Simulation summary

## unimolecular gas-phase decomposition of Cr(C6H6)(CO)3 to Cr(CO)3 + C6H6
r2SCAN-D4//ωB97X-D3(BJ) results
remark: not checked against measurements; the double hybrid and the other functionals disagree; a ground state's spin is unsure
bond dissociation energy at 0 K: 3.13 eV

## unimolecular gas-phase decomposition of Co(CO)3(NO) to Co(CO)2(NO) + CO
CCSD(T)//ωB97X-D3(BJ) results
remark: not checked against measurements; some of this molecule's thresholds have a large triples correction
bond dissociation energy at 0 K: 1.75 eV

## Al3Hf [I4/mmm], free-standing 1.99 nm thick (001) film, D022 structure, 9 atomic layers, both faces Al-terminated, 300 K, current along [010]
PBEsol on rescaled r2SCAN geometries results
remark: not checked against measurements
width-normalised Sharvin conductance GSh/W: 10.8 G₀/nm
ballistic conductance per unit cross-sectional area: 0.422 ×10¹⁵ S/m²
Sharvin conductance per unit area relative to the bulk value: 0.810
bulk-normalized conductivity (CRTA, same τ as bulk): 0.617

## hydroxylated hexagonal La2O3(0001), with 10.0 OH per nm², O atom (in AlClHO; bonded to H and Al; accepting an H bond from O) of the adsorbed product of the step O-AlMeCl* + H2O → O-AlCl(OH)* + CH4 (earlier: AlMe2Cl monomer binds at O-H and loses Me as CH4), coverage 0.83 per nm²
PBEsol ΔSCF on r2SCAN+rVV10 geometries results
remark: its lab check passed, but had no case like this; one of several forms of this termination; the surface is metastable, as it has a lower form; the substrate's O line converged slowly; the product may have lower forms; a little less sure, as it converged slowly
O 1s chemical shift referenced to the substrate's own O 1s line: 3.27 eV